First-principles data

La2Ag4ZnPb [R-3m]; PBE; formation energy -0.3 eV atom⁻¹
Zr<sub>2</sub>HfSi<sub>3</sub>C<sub>6</sub> [P31m]; MACE-MPA-0 (machine-learned potential); formation energy 0.0 eV atom⁻¹